Calculated properties

an isolated pair of neutral Ne and Ge atoms, lowest electronic state found, relative to the separate atoms; scalar-relativistic r2SCAN (remark: not checked against measurements); interaction energy (0.15 Å apart): 10678.2 eV; interaction energy (0.2 Å apart): 6135.1 eV; interaction energy (0.25 Å apart): 3929.7 eV; interaction energy (0.3 Å apart): 2584.8 eV; interaction energy (0.35 Å apart): 1747.7 eV; interaction energy (0.4 Å apart): 1219.6 eV
an isolated pair of neutral Cu and Ga atoms, lowest electronic state found, relative to the separate atoms; scalar-relativistic r2SCAN (remark: not checked against measurements); interaction energy (0.6 Å apart): 770.0 eV; interaction energy (0.7 Å apart): 450.9 eV; interaction energy (0.8 Å apart): 267.6 eV; interaction energy (0.9 Å apart): 162.0 eV; interaction energy (1 Å apart): 97.06 eV; interaction energy (1.1 Å apart): 58.24 eV
P–Y pair (neutral atoms, isolated), lowest electronic state found, relative to the separate atoms; scalar-relativistic r2SCAN (remark: not checked against measurements); interaction energy (0.2 Å apart): 10788.5 eV; interaction energy (0.25 Å apart): 6617.6 eV; interaction energy (0.3 Å apart): 4312.8 eV; interaction energy (0.35 Å apart): 2972.9 eV; interaction energy (0.4 Å apart): 2145.1 eV; interaction energy (0.45 Å apart): 1577.4 eV
Ca–Sr pair (neutral atoms, isolated), lowest electronic state found, relative to the separate atoms; scalar-relativistic Hartree-Fock (remark: not checked against measurements); interaction energy (0.6 Å apart): 801.8 eV; interaction energy (0.7 Å apart): 507.5 eV; interaction energy (0.8 Å apart): 331.9 eV; interaction energy (0.9 Å apart): 219.4 eV; interaction energy (1 Å apart): 148.1 eV; interaction energy (1.1 Å apart): 103.2 eV